Compound & System & Functional & Remark & Result \\
\hline
bare TiN(100) & reaction Mo(NMe2)4 → C8H23MoN4* + H* (by C-H scission, on the surface's metal atoms; Mo(NMe2)4 = tetrakis(dimethylamido)molybdenum) at a full inhibitor layer of acetic acid (bound by AcOH → C2H3O2* + ½ H2; 5.6 per nm²), 1.78 nm² cell, gas at 10 Pa & transition-state theory on optB88-vdW//r2SCAN+rVV10 & not checked against measurements; from a constrained structure, not a true saddle; its electronic state is in doubt; with estimated vibrations & Ea(from adsorbed state, 250 °C) in the Arrhenius rate law 3.26 eV; log10 k_fwd (k_fwd in s⁻¹, adsorbed reactant) at 250 °C -23.4 \\
SiMe4 adsorbed on a free monolayer of h-BN & coverage 0.74 per nm², intact & r2SCAN+rVV10 & - & deformation energy of the surface 0.00 eV; adsorbate distortion energy 0.00 eV; interaction energy of the deformed adsorbate and surface -0.31 eV; change in nonlocal dispersion energy on adsorption -0.22 eV \\
a free-standing (11-20) film of 10 cation layers cut from wurtzite (P63mc) AlN & with 1 HF taken up on each face per 27 Å² cell & r2SCAN+rVV10 & not checked against measurements & surface stress f along the 4.97 Å cell axis (f > 0 for tension) -0.80 N/m; surface stress τ transverse to the 4.97 Å unit-cell edge (τ > 0 tensile) -1.48 N/m; unsigned shear surface stress along the cell's 4.97 Å side 0.01 N/m \\
amorphous InGaZnO4 of low density (4.75 g/cm³) & O atom (neighbours Ga at 1.81 Å (which has 4 O), Ga at 1.89 Å (4 O), Zn at 2.04 Å (4 O)), defect-free, quenched sample 4, 1 eV broadening, energy scale calibrated to ZnO's measured peak & LAK with a full core hole on r2SCAN geometries & such values missed their lab check; a learned potential made the glass & O K-edge absorption threshold (taken at a cross-section of 0.25 Mb) 532.05 eV; normalized first moment of the O K-edge XAS spectrum over 528–548 eV 538.49 eV; E_peak of the O K-edge absorption (single peak) 534.2 eV \\
wurtzite-structure GaN containing 25 at.% magnesium and 12.5 at.% tantalum relative to total cations & stress-free, one quasi-random Ga30Mg12Ta6N48 cell & r2SCAN+rVV10 & this method missed its lab check & optical dielectric constant normal to the c-axis 5.52; ion-clamped dielectric constant parallel to c 5.74 \\
an extra O atom in amorphous Ta50C25N25 & mean over cells, no tunneling & r2SCAN + harmonic transition-state theory & not checked against measurements; a saddle's energy may be too low, if the glass itself settled; a most stable site has a host atom moved to another place, and a lower one may have been missed; mostly host atoms move at a saddle, so the prefactor is poor; for H in metallic glasses such barriers are mostly above the measured ones; a learned potential made the glass; may be off by several orders of magnitude & log10 of the diffusion coefficient in m²/s at 25 °C -48.1; log10 of the diffusion coefficient in m²/s at 100 °C -39.8; log10 of the diffusion coefficient in m²/s at 400 °C -25.0 \\
a Si dangling bond (backed by three C) near the interface of SiO2 on 4H-SiC(1-100) & 0.3 Å into the 4H-SiC from interface 2, total charge 0, reaction: Si• + H2 → Si-H + H & LC-ωPBE & one path at one site in one model; the same calculation in HSE06 missed its lab check & energy barrier from the initial state to the transition state 0.69 eV \\
gas-phase reaction In(NEtMe)3 → InH(NEtMe)2 + MeN=CHMe & - & ωB97M-V//PBE0-D3(BJ) & not checked against measurements & ΔH_rxn at 298 K 67.2 kJ mol⁻¹; reaction Gibbs free energy at 298 K and 1 bar 12 kJ mol⁻¹; reaction Gibbs free energy at 500 K and 1 bar -28 kJ mol⁻¹; reaction Gibbs free energy at 700 K and 1 bar -68 kJ mol⁻¹ \\